Simulation summary

rev-vdW-DF2//r2SCAN+rVV10 predicts that the etch step (*O)3Si(NH2) + HF(g) + H2O(g) → (*O)3SiF + H2O(g) + NH3(g) (HF replacing NH2, with H2O as the proton's relay) on α-cristobalite SiO2(101) with 4.9 NH2 per nm² (1.63 nm² cell) (remark: not checked against measurements; the surface is metastable, as it has a lower form) has a ΔE_ads of the co-adsorbed reactant pair (negative if favorable) of -1.28 eV, an overall reaction energy (isolated reactants to isolated products) of -0.60 eV, a ΔE_rxn (separated reactants → separated products, best site found) of -0.75 eV, a ΔE (separated reactants → adsorbed products) of -1.41 eV and an energy cost of releasing both volatile products from the surface into the gas phase of 0.81 eV. RPBE//r2SCAN+rVV10 predicts that the etch step *TiCl2 + *O + HF(g) + HF(g) → *TiCl2-F + *O-H + HF(g), where F is shared with Ti (HF splitting its H-F bond over TiCl2 and O, with a second HF as the proton's relay) on chlorinated (110) face of rutile-phase TiO2 carrying 2.6 terminally bound and 2.6 bridge-bonded chlorine atoms per nm² (starting coordination of one Ti at the site: 4 O at 1.83, 1.84, 1.96, 2.01 Å + 2 Cl at 2.47, 2.50 Å, A_cell = 1.15 nm²) (remark: not checked against measurements; includes the strain of a crowded layer; sensitive to the slab's thickness) has a pre-reaction coadsorption energy of both molecules, negative when bound of -0.43 eV. rev-vdW-DF2//r2SCAN+rVV10 predicts that the etch step (*Si)Si(OH)3 + H2O(g) + NH3(g) → *SiH + NH3(g) + Si(OH)4(g) (H2O breaking the last Si-Si back bond, with NH3 as the proton's relay; once the site has reacted with 2 H2O) on Si(110), with one H on each top Si atom (1.25 nm² cell) (remark: not checked against measurements) has a ΔE_ads of the co-adsorbed reactant pair (negative if favorable) of -1.05 eV. r2SCAN+rVV10 predicts that the etch step *Zn + *SH + HF(g) + HF(g) → *Zn-F + HF(g) + H2S(g) (HF turning SH into H2S, with a second HF as the proton's relay) on zinc-blende ZnS(110), with one H2S for each top Zn, a third of them split into SH and H (1.22 nm² cell) (remark: not checked against measurements; the reference surface relaxed to a lower form) has a pre-reaction coadsorption energy of both molecules, negative when bound of -1.04 eV and an overall reaction energy at the most favorable site found, separated reactants to separated products of 0.09 eV. RPBE//r2SCAN+rVV10 predicts that the etch step (*N)2(*NH)SiF + HF(g) + HF(g) → (*N)(*NH)SiF2 + *NH + HF(g) (HF breaking the Si-N back bond (to *N), with a second HF as the proton's relay) on (0001) face of beta-Si3N4 carrying 6.0 OH and 6.0 NH groups per square nanometer (1.50 nm² slab model) (remark: not checked against measurements; the surface is metastable, as it has a lower form) has a ΔE_ads of the co-adsorbed reactant pair (negative if favorable) of -0.51 eV. rev-vdW-DF2//r2SCAN+rVV10 gives the etch step (*GeH)(*Si)2Si(OH) + HF(g) + H2O(g) → (*Si)2SiF(OH) + *GeH2 + H2O(g) (HF breaking the Si-Ge dimer bond, with H2O as the proton's relay) on Si0.5Ge0.5(100) surface with OH on the Si atom and H on the Ge atom of every dimer, on alternating sides of the dimer row (1.22 nm² surface cell, reaction at Si breaking its 2.47 Å bond, initial-state bond distances 1.66 Å (O), 2.35 Å (Si), 2.36 Å (Si) and 2.47 Å (Ge)) (remark: not checked against measurements; one random arrangement of the alloy) a ΔE_ads of the co-adsorbed reactant pair (negative if favorable) of -1.21 eV, an overall reaction energy (isolated reactants to isolated products) of -1.39 eV, a ΔE (separated reactants → adsorbed products) of -1.67 eV and an E_des of the gaseous product of 0.28 eV. HSE06-D3(BJ)//r2SCAN+rVV10 with a CCSD(T) cluster correction gives the etch step (*Ge)SiH2Cl + HF(g) + H2O(g) → *GeH + H2O(g) + SiH2ClF(g) (HF breaking the last Si-Ge back bond, with H2O as the proton's relay) on (111)-oriented germanium in which every top surface atom carries one H atom (1.25 nm² slab model) (remark: not checked against measurements) a ΔE_ads of the co-adsorbed reactant pair (negative if favorable) of -0.67 eV, an overall reaction energy (isolated reactants to isolated products) of -0.88 eV, a ΔE (separated reactants → adsorbed products) of -1.35 eV and an energy cost of releasing both volatile products from the surface into the gas phase of 0.47 eV. RPBE//r2SCAN+rVV10 predicts that the etch step *InF3 + *O + HF(g) + H2O(g) → *InF3-F + *O-H + H2O(g) (HF splitting its H-F bond over InF3 and O, with H2O as the proton's relay) on fluorinated bixbyite In2O3(111), with 10.1 F per nm² (at a site with one In that starts bonded to O at 2.09, O at 2.17, O at 2.29, F at 2.11, F at 2.16 and F at 2.24 Å, 1.78 nm² cell) (remark: not checked against measurements; the surface has many forms, and lower ones may exist) has a ΔE_ads of the co-adsorbed reactant pair (negative if favorable) of -1.04 eV.